Calculated properties

With RPBE, we obtain for a (111)-oriented RhNiAs surface in #129 a RPBE adsorption energy of O of 0.82 eV, a *CO adsorption energy ΔE from RPBE of -1.52 eV and a RPBE-calculated ΔE_ads(O) − ΔE_ads(CO) of 2.34 eV.
Calculations on the (20-1) surface of Cu2TiTe3 in C2/m with RPBE yield a RPBE adsorption energy of O of 0.42 eV, a *OH adsorption energy ΔE from RPBE of -0.05 eV and a RPBE-calculated ΔE_ads(O) − ΔE_ads(OH) of 0.47 eV.
With RPBE, we obtain for a (100)-oriented Cu3Pd4Si surface in #139 a RPBE adsorption energy of O of 0.22 eV, a *CO adsorption energy ΔE from RPBE of -0.87 eV and a RPBE-calculated ΔE_ads(O) − ΔE_ads(CO) of 1.09 eV.
Calculations on a (0001)-oriented MnCoN2 surface in #160 with RPBE yield a RPBE adsorption energy of O of 1.337 eV.
Calculations on GaNbSi in #63 with RPBE (remark: −0.94 eV and −0.93 eV on other faces) yield a RPBE adsorption energy of O of -0.15 eV.
Calculations on a (110)-oriented chalcopyrite GaAgSe2 surface in #122 with RPBE (remark: relaxed again to a volume 8% larger than its try's) yield a RPBE adsorption energy of O of 1.85 eV, a *CO adsorption energy ΔE from RPBE of -0.07 eV and a RPBE-calculated ΔE_ads(O) − ΔE_ads(CO) of 1.93 eV.
Calculations on the (112) surface of TbAu2Al2 in P4/nmm with RPBE yield a RPBE adsorption energy of O of -2.131 eV.
Calculations on Au3Yb in #59 with RPBE (remark: relaxed again to a b axis 7% longer than its try's) yield a RPBE adsorption energy of O of 0.90 eV.